DFT results

- LiFeP in #129, (100) slab, t_film = 5.5 Å: PBEsol (remark: doubtful) work function φ 4.34 eV
- La₄BiSb in #107, (100) slab, t_film = 9.4 Å: PBE work function φ 2.85 eV
- GeSSe in P3m1, sheet, 3 layers: PBE+D3 (remark: doubtful) work function φ 5.95 eV
- SrZrGaSb in #38, (010) slab, t_film = 6.3 Å: PBE work function φ 3.32 eV
- Mg3Sn, (0001) film, about 10 Å thick: LDA work function φ 3.80 eV
- Cu (copper), (0001) surface slab, ~8 Å thick, outermost Cu replaced by Pd: PBEsol work function φ 5.37 eV
- AgCu₂Sn, (100) surface slab, approximately 9 Å thick, indexed in the ordered unit cell, with Al on the outermost Sn sites: r2SCAN work function φ 4.65 eV
- B1 hafnium(III) nitride, (001) slab, t_film = 11.3 Å: r2SCAN work function φ 2.12 eV; vs expt.: HfN (Fm-3m): work function 3.7 eV